First-principles data

Q: What does optB88-vdW//r2SCAN+rVV10 give for the reaction O-H* + HfCp2Cl2 → O-Hf(C5H5)Cl2* + CpH (HfCp2Cl2 = dichlorobis(cyclopentadienyl)hafnium) at a full inhibitor layer of (dimethylamino)trimethylsilane (bound by SiMe3(NMe2) + H* → SiC3H9* + C2H7N; 2.8 per nm²) on amorphous SiO2 with 4.1 OH per 100 Å² of surface (1.45 nm² surface unit cell) (remark: not checked against measurements; a higher saddle may lie on the way; a spectator ligand has slipped on or left its metal; one patch of a glass that a learned potential made; the slab has a lower form)?
A: The ETS relative to the separated reactants is 3.01 eV, the activation barrier from the adsorbed state is 3.85 eV and the ΔE‡ shift of the TS level by the inhibitor (inhibited − uninhibited, best site on each) is 3.10 eV.